Computed values

PET-OMAD-S (machine-learned potential) gives As2In5N2Sb in #160 a Voigt–Reuss–Hill shear modulus of 21.31 GPa, a polycrystalline Young's modulus (Hill) of 57.53 GPa, an elastic stiffness coefficient c11 of 90.71 GPa, an elastic stiffness coefficient c12 of 48.32 GPa, an elastic stiffness coefficient c13 of 43.82 GPa and an elastic stiffness coefficient c33 of 126.9 GPa.
SevenNet-l3i5 (machine-learned potential) gives CdCsF5Rb2 in #71 a Voigt–Reuss–Hill shear modulus of 12.48 GPa, a polycrystalline Young's modulus (Hill) of 32.80 GPa, a highest zone-center phonon frequency of the computed cell of 384.5 cm⁻¹, a ν_VRH of 0.314, a polycrystalline longitudinal elastic wave velocity v_l of 3.283 km/s and a v_t (polycrystal) of 1.710 km/s.